First-principles data

crystal, space group, theory, E_f [eV per atom]
intermetallic WRu3In2, P4/mmm, HSE06 hybrid DFT, -0.10